{"compound": "ZrTa4C5", "space_group": "R-3m", "system": "Na substituting for Zr, 1 in 4", "method": "GGA-PBE", "lattice constant a [Å]": 3.190, "unit cell dimension c [Å]": 39.30, "average nearest-neighbor distance at the 6-coordinate dopant site [Å]": 2.386, "per-atom volume change ΔV/V0 [%]": 0.127}
{"compound": "Ti2SeS", "space_group": "Pmm2", "system": "P substituting for S, under +1.2% of biaxial strain in the (010) plane ({11-20} on the underlying hexagonal axes), 1 in 8", "method": "LDA", "lattice constant a [Å]": 3.243, "unit cell dimension b [Å]": 3.284, "unit cell dimension c [Å]": 5.748, "average nearest-neighbor distance at the 6-coordinate dopant site [Å]": 2.468, "per-atom volume change ΔV/V0 [%]": 0.227}
{"compound": "monoclinic ordered Hf0.5Ti0.5O2", "space_group": "C2/m, No. 12", "system": "Bi substituting for Ti, 25% Bi doping", "method": "r²SCAN", "lattice constant a [Å]": 12.95, "unit cell dimension b [Å]": 3.892, "unit cell dimension c [Å]": 6.910, "average nearest-neighbor distance at the 6-coordinate dopant site [Å]": 2.214, "per-atom volume change ΔV/V0 [%]": 5.300}
{"compound": "monoclinic PtSn2VS8", "space_group": "P2, No. 3", "system": "ultrathin sheet, 1L", "method": "PBE+D3(BJ)", "lattice constant a [Å]": 6.181, "unit cell dimension b [Å]": 7.124}